[r²SCAN+rVV10] BCl3 adsorbed on silicon (100)-(2×1) terminated with one F per dimer atom, coverage 0.85 per nm², intact (remark: at best metastable, as a reacted form is lower in r2SCAN+rVV10): deformation energy of the surface = 0.03 eV, deformation energy of the adsorbate = 0.00 eV, interaction energy of the deformed adsorbate and surface = -0.32 eV, nonlocal dispersion term of the adsorption energy = -0.20 eV, zero-point energy change on adsorption = 0.01 eV, highest harmonic wavenumber of the adsorbate = 954 cm-1
[r²SCAN+rVV10] NMe3 adsorbed on TiN(111), with a full layer of O in the places of the next N, and H on one O in three, coverage 1.08 per nm², intact (remark: an idealized termination): deformation energy of the surface = 1.53 eV, deformation energy of the adsorbate = 0.09 eV, interaction energy of the deformed adsorbate and surface = -2.76 eV, nonlocal dispersion term of the adsorption energy = -0.35 eV
[r²SCAN+rVV10] Hf(NMe2)4 adsorbed on bare rutile TiO2(110), coverage 0.87 per nm², intact (remark: partly dissociated, with a bond stretched by over 18%; the gap nearly closes, so it's sensitive to the cell and method; at best metastable, as a reacted form is lower in r2SCAN+rVV10): deformation energy of the surface = 3.02 eV, deformation energy of the adsorbate = 4.12 eV, interaction energy of the deformed adsorbate and surface = -9.78 eV, nonlocal dispersion term of the adsorption energy = -1.25 eV
[r²SCAN+rVV10] CF4 adsorbed on Si0.5Ge0.5(100)-(2×1), with one H on each dimer atom, coverage 0.82 per nm², intact (remark: one random arrangement of the alloy): deformation energy of the surface = 0.00 eV, deformation energy of the adsorbate = 0.00 eV, interaction energy of the deformed adsorbate and surface = -0.19 eV, nonlocal dispersion term of the adsorption energy = -0.15 eV, zero-point energy change on adsorption = 0.01 eV, highest harmonic wavenumber of the adsorbate = 1234 cm-1
[r²SCAN+rVV10] MeCHO adsorbed on Ru(0001), with a quarter layer of O in hcp hollows (2×2), coverage 0.99 per nm², intact: deformation energy of the surface = 0.03 eV, deformation energy of the adsorbate = 0.04 eV, interaction energy of the deformed adsorbate and surface = -1.28 eV, nonlocal dispersion term of the adsorption energy = -0.28 eV
[r²SCAN+rVV10] adsorbed C2H4 on TMS-capped α-cristobalite SiO2(101), 2.4 O-TMS/nm² and 2.4 OH/nm², coverage 0.61 per nm², intact (remark: one of several forms of this termination): deformation energy of the surface = 0.03 eV, deformation energy of the adsorbate = 0.00 eV, interaction energy of the deformed adsorbate and surface = -0.36 eV, nonlocal dispersion term of the adsorption energy = -0.21 eV, zero-point energy change on adsorption = 0.04 eV, highest harmonic wavenumber of the adsorbate = 3222 cm-1
[r²SCAN+rVV10] GeCl4 on beta-Si3N4 (0001) having 6.0 NH2/nm² plus 6.0 NH/nm², coverage 0.67 per nm², intact (remark: a bond of the surface opens): deformation energy of the surface = 2.40 eV, deformation energy of the adsorbate = 2.56 eV, interaction energy of the deformed adsorbate and surface = -5.56 eV, nonlocal dispersion term of the adsorption energy = -0.45 eV, zero-point energy change on adsorption = 0.02 eV, highest harmonic wavenumber of the adsorbate = 436 cm-1
[r²SCAN+rVV10] GaEt3 adsorbed on amorphous HfO2 with 6.7 OH per nm², coverage 0.84 per nm², intact (remark: one small patch, and a learned potential made the glass): deformation energy of the surface = 0.22 eV, deformation energy of the adsorbate = 0.33 eV, interaction energy of the deformed adsorbate and surface = -2.00 eV, nonlocal dispersion term of the adsorption energy = -0.59 eV
[r²SCAN+rVV10] pyridine adsorbed on Ir(111), with a quarter layer of O in fcc hollows (2×2), coverage 0.98 per nm², intact (remark: at best metastable, as a reacted form is lower in r2SCAN+rVV10): deformation energy of the surface = 0.21 eV, deformation energy of the adsorbate = 0.03 eV, interaction energy of the deformed adsorbate and surface = -1.96 eV, nonlocal dispersion term of the adsorption energy = -0.47 eV
[r²SCAN+rVV10] dicobalt hexacarbonyl tert-butylacetylene adsorbed on bare RuAl(110), coverage 1.00 per nm², intact (remark: at best metastable, as a reacted form is lower in r2SCAN+rVV10): deformation energy of the surface = 0.51 eV, deformation energy of the adsorbate = 4.05 eV, interaction energy of the deformed adsorbate and surface = -8.75 eV, nonlocal dispersion term of the adsorption energy = -1.19 eV
[r²SCAN+rVV10] SiH3Cl adsorbed on the hydroxylated α-Al2O3 (0001) surface (15.3 bridging OH nm⁻²), coverage 0.73 per nm², intact: deformation energy of the surface = 0.04 eV, deformation energy of the adsorbate = 0.08 eV, interaction energy of the deformed adsorbate and surface = -0.57 eV, nonlocal dispersion term of the adsorption energy = -0.19 eV, zero-point energy change on adsorption = 0.04 eV, highest harmonic wavenumber of the adsorbate = 2281 cm-1
[r²SCAN+rVV10] atomic Cl on OH/H2O-covered GaN(0001) (OH on 75% and H2O on 25% of top Ga atoms), coverage 0.95 per nm² (remark: the slab has an unscreened polarization field; the surface is metastable, as it has a lower form): deformation energy of the surface = 0.36 eV, interaction energy of the deformed adsorbate and surface = -1.25 eV, nonlocal dispersion term of the adsorption energy = -0.13 eV, zero-point energy change on adsorption = 0.02 eV, highest harmonic wavenumber of the adsorbate = 180 cm-1
[r²SCAN+rVV10] AlCl3 adsorbate on the clean (0001) surface of cobalt, coverage 1.19 per nm², intact (remark: at best metastable, as a reacted form is lower in r2SCAN+rVV10): deformation energy of the surface = 0.46 eV, deformation energy of the adsorbate = 0.98 eV, interaction energy of the deformed adsorbate and surface = -3.34 eV, nonlocal dispersion term of the adsorption energy = -0.51 eV, zero-point energy change on adsorption = 0.00 eV, highest harmonic wavenumber of the adsorbate = 438 cm-1
[r²SCAN+rVV10] dimethylamine adsorbed on an adsorbate-free Cu(111) surface, coverage 1.14 per nm², intact: deformation energy of the surface = 0.09 eV, deformation energy of the adsorbate = 0.02 eV, interaction energy of the deformed adsorbate and surface = -1.17 eV, nonlocal dispersion term of the adsorption energy = -0.33 eV
[r²SCAN+rVV10] HNMe2 adsorbed on bare NiAl(110), coverage 1.08 per nm², intact: deformation energy of the surface = 0.13 eV, deformation energy of the adsorbate = 0.04 eV, interaction energy of the deformed adsorbate and surface = -1.38 eV, nonlocal dispersion term of the adsorption energy = -0.28 eV
[r²SCAN+rVV10] HBr/graphene (freestanding), coverage 0.77 per nm², intact: deformation energy of the surface = 0.00 eV, deformation energy of the adsorbate = 0.00 eV, interaction energy of the deformed adsorbate and surface = -0.17 eV, nonlocal dispersion term of the adsorption energy = -0.10 eV, zero-point energy change on adsorption = 0.02 eV, highest harmonic wavenumber of the adsorbate = 2558 cm-1
[r²SCAN+rVV10] atomic Cl adsorbed on hydroxylated monoclinic ZrO2(-111), with 2.3 terminal OH, 2.3 bridging OH and 2.3 H2O per nm², coverage 0.75 per nm²: deformation energy of the surface = 0.48 eV, interaction energy of the deformed adsorbate and surface = -1.89 eV, nonlocal dispersion term of the adsorption energy = -0.17 eV, zero-point energy change on adsorption = 0.03 eV, highest harmonic wavenumber of the adsorbate = 277 cm-1
[r²SCAN+rVV10] AlCl3 adsorbed on InP(100)-(2×2), ending in P dimers with one H each, coverage 0.72 per nm², intact: deformation energy of the surface = 0.28 eV, deformation energy of the adsorbate = 0.69 eV, interaction energy of the deformed adsorbate and surface = -2.80 eV, nonlocal dispersion term of the adsorption energy = -0.34 eV, zero-point energy change on adsorption = 0.01 eV, highest harmonic wavenumber of the adsorbate = 561 cm-1
[r²SCAN+rVV10] MeSH adsorbed on bare Rh(111), coverage 1.01 per nm², intact (remark: at best metastable, as a reacted form is lower in r2SCAN+rVV10): deformation energy of the surface = 0.16 eV, deformation energy of the adsorbate = 0.02 eV, interaction energy of the deformed adsorbate and surface = -1.85 eV, nonlocal dispersion term of the adsorption energy = -0.35 eV, zero-point energy change on adsorption = 0.05 eV, highest harmonic wavenumber of the adsorbate = 3146 cm-1